Calculated properties

Calculations on tetragonal Ba1 Cd3 Te4 [P4/mmm] with rev-vdW-DF2 yield a formation energy of -0.63 eV/atom. With HSE06+D3(BJ), we obtain for hexagonal Sb$_{2}$Te (uniaxial strain ∥ [1$\bar{1}$00]: +0.8%) a density of states within about 0.2 eV of the Fermi level of 0.071 states/eV per atom, an energy relative to the unstrained cell of 0.313 meV/atom and a uniaxial stress, positive in tension of 0.466 GPa.